formula	space group	case	functional	cleavage energy E$_{cl}$ [J/m2]
orthorhombic BiSbS$_{2}$I$_{2}$	Pmc2$_{1}$	2D slab, 1 layer	PBEsol+D3(BJ)	1.04